{"compound": "SnGeC2", "space_group": "Cm", "system": "+1% biaxial strain in the (001) plane, other dimensions held", "method": "DFT (r2SCAN)", "electron effective mass m* [m_e]": 0.18}
{"compound": "Ni2MgP", "space_group": "No. 62", "method": "AM05", "remark": "doubtful: it includes the strain energy of another functional's geometry", "ΔH_f [eV atom⁻¹]": -0.58}
{"compound": "Si2CGe", "space_group": "No. 8", "system": "(010)-plane biaxial strain: +1.2%", "method": "DFT (PBEsol)", "volume per atom [Å³ per atom]": 15.0}
{"compound": "zinc tin phosphide", "space_group": "No. 43", "system": "I-4 ordering", "method": "SevenNet-0+D3(BJ) (machine-learned potential)", "volume per atom [Å³ per atom]": 22.4}
{"compound": "Al2LaPbO6", "space_group": "No. 155", "method": "SCAN", "electronic density of states near the Fermi level (within about 0.2 eV) [states/eV per atom]": 0.241}
{"compound": "Zr2VWSe8", "system": "sheet, on the lattice of Zr2VWS8", "method": "DFT (PBE)", "theoretical band gap E_g [eV]": 0.00}
{"compound": "xenotime yttrium orthophosphate", "space_group": "No. 141", "method": "DFT (PBE)", "remark": "doubtful: it includes the strain energy of another functional's geometry", "ΔH_f [eV atom⁻¹]": -2.95}
{"compound": "Mo4ZrRuN6", "space_group": "No. 156", "system": "under uniaxial strain of +1% in the [1-100] direction", "method": "SevenNet-0 (machine-learned potential)", "volume per atom [Å³ per atom]": 10.6}
{"compound": "tetragonal PTO", "space_group": "No. 99", "system": "(001)-plane biaxial strain: -1.2%", "method": "DFT (PBEsol)", "ΔE vs. the undeformed cell [meV atom⁻¹]": 0.819, "half-trace of the in-plane stress tensor (compression negative) [GPa]": -1.077}
{"compound": "Sc2BiLaO6", "space_group": "No. 164", "method": "MACE-MPA-0 (machine-learned potential)", "volume per atom [Å³ per atom]": 15.1}
{"compound": "SnSiGeO6", "space_group": "No. 1", "system": "(010)-plane biaxial strain: +0.8%", "method": "DFT (PBEsol)", "theoretical band gap E_g [eV]": 2.94}
{"compound": "Al3N2P", "space_group": "No. 156", "method": "DFT (PBEsol)", "ΔH_f [eV atom⁻¹]": -0.92}
{"compound": "tungsten semicarbide", "space_group": "No. 60", "system": "+2.4% [001] uniaxial strain, lateral dimensions fixed", "method": "DFT (PBEsol)", "⟨d_NN⟩ [Å]": 2.110, "minimum first-shell distance around W [Å]": 2.110, "maximum distance from W to its first-shell neighbors [Å]": 2.126}
{"compound": "Ga2SiTe", "space_group": "No. 156", "system": "(0001)-plane biaxial strain: +1%", "method": "DFT (LDA)", "ΔE vs. the undeformed cell [meV atom⁻¹]": 2.254, "half-trace of the in-plane stress tensor (compression negative) [GPa]": 1.402}
{"compound": "InLi3Se2", "space_group": "Cmme", "system": "at 0.5 GPa", "method": "DFT (PBEsol)", "theoretical band gap E_g [eV]": 0.00}
{"compound": "3R-gallium(II) selenide", "system": "(0001)-plane biaxial strain: +1.2%", "method": "r2SCAN+D3(BJ)", "remark": "without LO-TO splitting", "highest optical phonon frequency at Γ [cm^-1]": 305, "observed": "unstrained GaSe (γ, R3m): highest zone-centre phonon 307.4 cm⁻¹ (single crystal, 298 K, A1 mode, Raman scattering)"}